Simulation summary

| crystal | symmetry | functional | remark | calculated E_gap [eV] | measured |
|---|---|---|---|---|---|
| HP-Bi2O3 | P31c | DD-RSH-CAM with spin-orbit coupling | - | 2.86 | Bi2O3 (phase not stated): band gap = 2.8 eV (n-type) |
| SiS2F12 | R-3m | HSE06+D3 | - | 7.17 | - |
| InNbCl3 | R-3 | r2SCAN+rVV10 | - | 0.29 | - |
| LuTh2Si6C2N9 | P4bm | DFT (r2SCAN) | - | 2.42 | - |
| ScInSe2 | R-3m | hybrid DFT (HSE06) | - | 0.49 | - |
| ThTiO4 | I41/a | DFT (r2SCAN) | - | 4.20 | - |
| Cs4Te3SeS2 | P1 | an optimally tuned hybrid with spin-orbit coupling | - | 2.14 | - |
| Y2Si7O2 | R-3m | hybrid DFT (HSE06) | - | 1.06 | - |
| CsRbZn2MnTe4 | Ima2 | r2SCAN+rVV10 | - | 1.96 | - |
| Mg4Al2Te7 | C2 | r2SCANh | - | 3.20 | - |
| InAl4P5 | I-4 | r2SCAN+rVV10 | - | 1.95 | - |
| La2NdTe3 | P-62m | DFT (r2SCAN) | 4f levels left out | 0.00 | - |
| Ca2Ir2In | Immm | DFT-PBEsol | - | 0.00 | - |
| MgCd2PI3 | Pm | DD-RSH-CAM with spin-orbit coupling | - | 3.12 | - |
| AgCd2AlS4 | I-42m | hybrid DFT (HSE06) | - | 2.47 | - |
| AsS2 | P21 | hybrid DFT (HSE06) | - | 2.06 | - |